Simulation summary

| compound | system | functional | remark | ΔE_ads for the molecularly adsorbed state (negative = stable) [eV] |
|---|---|---|---|---|
| clean (100)-oriented TiN surface | bis(cyclopentadienyl)ruthenium adsorbed on a full inhibitor layer of butanethiol (bound by BuSH → C4H9S* + ½ H2; 5.6 per nm²), less one molecule per cell,, 1.78 nm² cell | optB88-vdW//r2SCAN+rVV10 | not checked against measurements; the reference layer relaxed to a lower form | -0.66 |
| methylated amorphous SiO2 (a model of SiOCH), with 2.8 Si-CH3 and 1.4 OH per nm², carrying the product of O-H* + RuCpEt(CO)2 → O-RuEt(CO)2* + CpH | H2 adsorbed, 1.45 nm² cell | r2SCAN+rVV10 | not checked against measurements; one patch of a glass that a learned potential made; the adsorbed molecule has a nearly broken bond; the slab may have a lower form | -0.07 |